Computed values

When Ru (elemental ruthenium) (space group No. 194) (in compression along [2-1-10], other stresses relaxed) is calculated with r2SCAN (remark: past the first instability in r2SCAN), the d(Ru–Ru) of the most stretched bond at a compressive strain of 18% is 2.831 angstrom.